First-principles data

- B-doped 4H-SiC (10^16 cm⁻³) grown at 1800 °C with an anion share of 0.9: VASP (PBEsol with hybrid band edges) log10 of the hole concentration in cm⁻³ 14.65, log10 of the compensating charge concentration in cm⁻³ 13.49, common logarithm of the solubility per cubic centimeter 18.95, supersaturation Δμ -1.58 eV
- BP (dopant: Be, doping density: 10^20.4/cm³, growth: 725 °C at anion share 0.3): VASP (PBEsol) log10 of the hole concentration in cm⁻³ 20.35, acceptor depth 0.0710 eV, log10 of the compensating charge concentration in cm⁻³ 18.98, supersaturation Δμ 0.628 eV
- ZnTe:P,S ([P] = 10^17 cm⁻³, [S] = 10^17.5 cm⁻³) grown at 900 °C with anion share 0.6: VASP (PBEsol with hybrid band edges) log10 of the hole concentration in cm⁻³ 17.28, log10 of the compensating charge concentration in cm⁻³ 13.44, supersaturation Δμ -0.730 eV
- Ge, doped with 10^20 cm⁻³ Ga and 10^20.7 cm⁻³ Sn, grown at 900 °C: our DFT code (r2SCAN) log10 of the hole concentration in cm⁻³ 20.00, acceptor depth 0.00847 eV, supersaturation Δμ -0.213 eV
- WS2, doped with 10^20 cm⁻³ Nb, grown at 900 °C with anion share 0.7: HSE06 defect energies in mass action log10 of the hole concentration in cm⁻³ 19.02, supersaturation Δμ -0.397 eV
- as-grown Si:Ga (Ga concentration 10^19.85 cm⁻³, growth at 900 °C): VASP (PBEsol with hybrid band edges) log10 of the hole concentration in cm⁻³ 19.85, log10 of the compensating charge concentration in cm⁻³ 16.13, common logarithm of the solubility per cubic centimeter 19.47, supersaturation Δμ 0.179 eV
- GaAs (dopant: Zn, doping density: 10^18.8/cm³, growth: 900 °C at anion share 1): VASP (PBEsol) log10 of the hole concentration in cm⁻³ 18.79, acceptor depth 0.0212 eV, log10 of the compensating charge concentration in cm⁻³ 17.12, supersaturation Δμ -0.947 eV
- SnSe (dopant: Na, doping density: 10^18.92/cm³, growth: 350 °C at anion share 1): VASP (PBEsol with hybrid band edges) log10 of the hole concentration in cm⁻³ 18.93, log10 of the compensating charge concentration in cm⁻³ 12.53, common logarithm of the solubility per cubic centimeter 19.62, supersaturation Δμ -0.184 eV